Calculated properties

r2SCAN on HSE06 geometries run on α-aluminum(III) oxide [R-3c], nearest-neighbor Mg(Al)–Cu(i) pair, spin-1/2 center with charge -1 and roughly C3 symmetry (remark: this charge is never the stable one) finished: total spin population on the Al atoms = 0.32 electrons, total spin population on the Cu atoms = 0.22 electrons, total spin population on the Mg atoms = 0.00 electrons, total spin population on the O atoms = 0.46 electrons
PBEsol on HSE06 geometries run on wurtzite AlN [P63mc], Li on Al's site next to Si on Al's site, charge 0, spin 1/2, about C1 symmetry finished: total spin population on the Al atoms = 0.02 electrons, total spin population on the Li atoms = 0.02 electrons, total spin population on the N atoms = 0.96 electrons, total spin population on the Si atoms = 0.00 electrons
r2SCAN on HSE06 geometries run on ordered Hf0.5Zr0.5O2 [Pc], nearest-neighbor Al(Hf)–La(Hf) pair, spin-1/2 center of approximate C1 symmetry in the -1 charge state, polar o-phase, Hf and Zr ordered on alternate (001) planes (remark: this charge is never the stable one) finished: total spin population on the Al atoms = -0.01 electrons, total spin population on the Hf atoms = 0.00 electrons, total spin population on the La atoms = 0.01 electrons, total spin population on the O atoms = 1.01 electrons, total spin population on the Zr atoms = -0.01 electrons